BaTiN2 [I-42d, No. 122]; an optimally tuned hybrid (PBE-based, with a spin-orbit correction); theoretical excess of the least direct gap over the band gap, by the optimally tuned hybrid 0.07 eV
GeSi2O6 [I-42d]; an optimally tuned hybrid (PBE-based, with a spin-orbit correction); theoretical excess of the least direct gap over the band gap, by the optimally tuned hybrid 0.00 eV
K<sub>2</sub>CuTaS<sub>4</sub> [C2]; an optimally tuned hybrid (PBE-based, with a spin-orbit correction); theoretical excess of the least direct gap over the band gap, by the optimally tuned hybrid 0.18 eV
RbK3Pt2Te4 [Pmm2]; an optimally tuned hybrid (PBE-based, with a spin-orbit correction); theoretical excess of the least direct gap over the band gap, by the optimally tuned hybrid 0.70 eV
Na<sub>5</sub>TlS<sub>4</sub> [Pmn2<sub>1</sub>]; an optimally tuned hybrid (PBE-based, with a spin-orbit correction); theoretical excess of the least direct gap over the band gap, by the optimally tuned hybrid 0.00 eV
NaCaSb [F-43m]; an optimally tuned hybrid (PBE-based, with a spin-orbit correction); theoretical excess of the least direct gap over the band gap, by the optimally tuned hybrid 0.34 eV
Au<sub>3</sub>NbTe<sub>4</sub> [P-43m]; an optimally tuned hybrid (PBE-based, with a spin-orbit correction); theoretical excess of the least direct gap over the band gap, by the optimally tuned hybrid 0.27 eV
M-type lutetium tantalate; an optimally tuned hybrid (PBE-based, with a spin-orbit correction); theoretical excess of the least direct gap over the band gap, by the optimally tuned hybrid 0.14 eV
TlBa<sub>2</sub>NbO<sub>6</sub> [R-3]; an optimally tuned hybrid (PBE-based, with a spin-orbit correction); theoretical excess of the least direct gap over the band gap, by the optimally tuned hybrid 0.30 eV
Cs<sub>3</sub>OCl [R-3]; an optimally tuned hybrid (PBE-based, with a spin-orbit correction); theoretical excess of the least direct gap over the band gap, by the optimally tuned hybrid 0.05 eV
CsSO<sub>3</sub>F (cesium fluorosulfate) [Ima2]; an optimally tuned hybrid (PBE-based, with a spin-orbit correction); theoretical excess of the least direct gap over the band gap, by the optimally tuned hybrid 0.00 eV
LuBi<sub>2</sub>O<sub>4</sub>Br [P4/mmm]; an optimally tuned hybrid (PBE-based, with a spin-orbit correction); theoretical excess of the least direct gap over the band gap, by the optimally tuned hybrid 0.50 eV
BeP<sub>2</sub>O<sub>4</sub>F<sub>4</sub> [I4<sub>1</sub>22]; an optimally tuned hybrid (PBE-based); theoretical excess of the least direct gap over the band gap, by the optimally tuned hybrid 0.00 eV; tuned share of exact exchange at short range 39.5 %; spread of the Wannier function that it's tuned on 3.38 Å²
Li<sub>2</sub>SiO<sub>3</sub> (lithium metasilicate) [Cmc2<sub>1</sub>]; an optimally tuned hybrid (PBE-based); theoretical excess of the least direct gap over the band gap, by the optimally tuned hybrid 0.34 eV; tuned share of exact exchange at short range 38.2 %; spread of the Wannier function that it's tuned on 1.09 Å²
Cs<sub>2</sub>CaSnBr<sub>6</sub> [Fm-3m]; an optimally tuned hybrid (PBE-based, with a spin-orbit correction); theoretical excess of the least direct gap over the band gap, by the optimally tuned hybrid 0.00 eV
scheelite lithium lutetium fluoride; an optimally tuned hybrid (PBE-based, with a spin-orbit correction); theoretical excess of the least direct gap over the band gap, by the optimally tuned hybrid 0.00 eV